cubic La2O3, point defect F(O) by DD-RSH-CAM → shortest F–La bond length, q = +1 2.54 Å, fluorine displacement from the lattice site in the +1 charge state 0.06 Å, shortest F–La bond length, q = 0 2.52 Å, fluorine displacement from the lattice site in the 0 charge state 0.08 Å